Calculated properties

Crystal  Space group  Functional  net magnetization [Bohr magnetons per atom]
Ni$_3$GaAl$_3$Si$_2$  I$\bar{4}$m2  r2SCAN  0.00
Zr3Te2  I4/mmm  r2SCAN+rVV10  0.00
La$_5$YF$_{18}$  Cm  r2SCAN  0.00
Ti2C  Fd-3m  r2SCAN  0.00
ThPb$_3$  Pm$\bar{3}$m  r2SCAN  0.00
BiBr$_3$ (bismuth bromide)  C2/m  r2SCAN+D4  0.00
ZrRe$_2$H$_4$  I4$_1$/a  r2SCAN  0.00
GaAsH$_2$Cl$_2$  Imm2  r2SCAN+D4  0.00
GaGeSiAs  R3m  r2SCAN  0.00
ScNb$_2$Al  Fm$\bar{3}$m  r2SCAN+rVV10  0.00
Ca2NbO3N  P212121  r2SCAN+rVV10  0.00
NaSn2Cl5  I4/mcm  r2SCAN+rVV10  0.00